First-principles data

crystal  space group  case  method  remark  result
amorphous InGaZnO4  -  O atom (bonded to 1 In and 2 Ga; 2.46 Å from the defect) at an O vacancy holding one H (charge -1; as H on metal; the missing O was bonded to 1 In, 1 Ga and 1 Zn; nearest metals In at 1.9 Å, Ga at 2.1 Å, Zn at 2.1 Å, Ga at 2.8 Å and Ga at 3.2 Å)  HSE06 on r2SCAN geometries  such values missed their lab check; a learned potential made the glass; it may ionize in a larger cell; metals trap two of the electrons, and in HSE06 such forms are almost never as stable as charge +1  quadrupole coupling C_Q of ¹⁷O 6.87 MHz
CH3-functionalized α-cristobalite SiO2(101) with 4.9 Si–CH3 sites/nm²  -  F atom (bonded to Si of the surface) of reacted XeF2 (split into CH3FXe (with CH3 from the slab, with no bond to the surface) and F (on Si)), adsorbed at an areal density of 0.61/nm²  HSE06 ΔSCF on r2SCAN+rVV10 geometries  its lab check passed, but had no case like this; other products may be lower  core-level F 1s binding energy (from the vacuum level of the adsorbate-free surface, calibrated to one measured line) 691.62 eV
amorphous In-Ga-Zn oxide (In:Ga:Zn = 1:1:2)  -  Zn atom (bonded to 4 O at 1.94 to 2.04 Å), defect-free, quenched sample 3  DFT-r2SCAN  such values missed their lab check; a learned potential made the glass  quadrupole coupling C_Q of ⁶⁷Zn -12.8 MHz; field-gradient asymmetry η 0.88
Cl/Si(100)-(2×1) at one Cl per dimer atom  -  reaction Ru(dmbd)(CO)3 → Ru(dmbd)(CO)2* + CO (Ru(dmbd)(CO)3 = tricarbonyl(2,3-dimethylbutadiene)ruthenium), in-plane cell area 1.18 nm²  r2SCAN+rVV10  the saddle may be that of another motion  Ru-Cl distance at the transition state (a bond that the reaction forms) 2.98 Å; Ru-C distance at the transition state (a bond that the reaction breaks) 3.24 Å; lower bound on the transition state's imaginary frequency 29 cm-1; zero-point correction to the transition-state energy (relative to the separated reactants) -0.06 eV
the aqueous equilibrium [NbO(OH)4(H2O)]⁻ + HF ⇌ [NbOF(OH)3(H2O)]⁻ + H2O  -  -  PBE0-D3(BJ)/SMD//B3LYP-D4 with 12 explicit outer waters  not checked against measurements, and ωB97M-V/SMD's mean absolute error on binding constants is 1.8 log units  log10 of the equilibrium constant at 25 °C 5.2
β-silicon nitride  -  Sn_Si, charge -1, spin 1/2, about Cs symmetry, nucleus: Si with 4 N at 1.67 to 1.76 Å, 3.02 Å from the atom with the most spin, mean of 2 alike  r2SCAN on HSE06 geometries  this charge is never the stable one; the isotropic part lacks core polarization  isotropic ²⁹Si hyperfine coupling a 3.99 MHz; axial ²⁹Si hyperfine coupling b (A∥ = a + 2b) -1.18 MHz
reaction Ru(C2H5)Cp(CO)2* + O* → Ru(C2H5)(CO)2* + cyclo[CH(O)CHCHCHCH]* on Ru(0001)  -  -  RPBE//rev-vdW-DF2  this method puts whole depositions too far uphill  reaction energy (each species adsorbed separately) 0.08 eV
NiCl2 (10-14) surface  -  reaction Ni* + 2 Cl* + 2 CF3COOH(g) → Ni vacancy + Ni(CF3COO)2(g) + 2 HCl(g) at a top Ni atom (originally bonded to 5 Cl), 1.44 nm² slab cell  RPBE//r2SCAN+rVV10  r2SCAN+rVV10 missed its lab check on which materials etch; another spin state is close in energy  overall reaction energy per atom removed 2.19 eV
amorphous In-Zn-O with In:Zn = 1:3  -  Zn atom (neighbours O at 1.95, 1.99, 2.03 and 2.11 Å; nearest metal Zn at 2.89 Å; 2.04 Å from the defect) at an O vacancy (charge +2; the missing O was bonded to 1 In and 4 Zn; nearest metals Zn at 2.0 Å, Zn at 2.0 Å, In at 2.3 Å, Zn at 2.8 Å and Zn at 2.9 Å)  LAK on r2SCAN geometries  such values missed their lab check; a learned potential made the glass  quadrupole coupling C_Q of ⁶⁷Zn 26.3 MHz; field-gradient asymmetry η 0.67
the gas-phase dissociation PMe2(SMe)⁺ → PMe(SMe) + CH3⁺  -  -  ωB97M-V//ωB97X-D3(BJ)  not checked against measurements  dissociation energy at 0 K 4.92 eV
YCd3  Fm-3m, No. 225  r²SCAN geometry  LAK  -  ballistic conductance per area (across the (001) plane) 0.445 ×10¹⁵ S/m²; ballistic conductance per area (across the (110) plane) 0.475 ×10¹⁵ S/m²; ballistic conductance per area (across the (111) plane) 0.511 ×10¹⁵ S/m²
2H-tungsten diselenide  P63/mmc, No. 194  H_i–H_i complex, 2H polytype, at the measured lattice, charge 0, Ci but nearly C2h symmetry, local vibrational mode: the highest of 5, mainly a stretch of H-H  DFT-HSE06  -  harmonic wavenumber 4199 cm-1
hydroxylated m-HfO2(-111) with 2.3 terminal and 2.3 bridging OH groups per nm²  -  band of the bend of OH bonded to two Hf (mixed with the skeletal bend at OH bonded to two Hf; symmetric Hf-O stretch of OH bonded to two Hf; the 5th highest in wavenumber of 5 such; 2 modes per cell) at the reacting site before the step O-H* + O-HfCl3* → (O)2HfCl2* + HCl (earlier: HfCl4 binds at O-H and loses Cl as HCl), 1.3 nm² per periodic cell  r2SCAN+rVV10  such values missed their lab check in r2SCAN+rVV10; less sure, as it couples to atoms that were held  harmonic wavenumber of the band's lowest mode 488 cm-1; harmonic wavenumber of the band's highest mode 493 cm-1
clean (110) facet of Mo  -  reaction SiPh(OMe)3 → SiPh(OMe)2* + OMe* (SiPh(OMe)3 = trimethoxy(phenyl)silane), 1.12 nm² supercell, gas pressure 10 Pa  transition-state theory on optB88-vdW//r2SCAN+rVV10  r2SCAN+rVV10 missed its lab check on sticking probabilities; crowded by its periodic images; the product can fall back, so it assumes a further step that takes 1 s  log10 of the net rate per site in s⁻¹, ignoring competing reactions (150 °C) 4.3; log10 of the net rate per site in s⁻¹, ignoring competing reactions (250 °C) 4.1; log10 of the net rate per site in s⁻¹, ignoring competing reactions (350 °C) 3.8; log10 of the net rate per site in s⁻¹, ignoring competing reactions (450 °C) 3.3
amorphous SiOCN with 11% H (modelled as Si40O40N18C10H14)  -  reaction Si-O + HF → Si-F + H-O of one molecule with one Si-O bond, at one 1.66 Å bond picked as typical, with the attacked Si bonded to 2 O, 1 N and 1 C, and the leaving O to 2 Si at an angle of 120° to the bond  rev-vdW-DF2 on r2SCAN+rVV10 geometries  barely checked against measurements; the glass is a bond-switching model; probably about 0.2 eV too low, to judge by coupled cluster on molecules; the attacked bond doesn't fully break  transition-state energy (relative to the free gas and the empty glass) 1.22 eV; activation barrier (from the molecule's lowest state beside the bond) 1.65 eV
gas-phase dissociative ionization e⁻ + Mn(MeCp)(CO)2 → Mn(CO)2⁺ + MeCp + 2 e⁻  -  -  r2SCAN-D4//ωB97X-D3(BJ)  not checked against measurements; a ground state's spin is unsure  thermochemical threshold energy at 0 K 10.68 eV
dissociative electron ionisation of an isolated La(SiH3)Cl2 molecule into LaCl2⁺, neutral SiH3 and 2 outgoing electrons  -  -  CCSD(T)//ωB97X-D3(BJ)  not checked against measurements  thermochemical threshold energy at 0 K 8.30 eV
loss of one Cl atom from adsorbed AlH2Cl to the Cu(111) surface, leaving AlH2* and Cl*  -  -  RPBE//rev-vdW-DF2  -  activation barrier from the adsorbed reactant 0.74 eV; energy of the transition state relative to the gas-phase reactant -0.26 eV